DFT results

compound & symmetry & functional & ⁵⁷Fe Mössbauer isomer shift δ [mm/s] \\
\hline
orthorhombic FeK$_2$O$_4$ & Pnma, #62 & r²SCAN, calibrated & -1.03 \\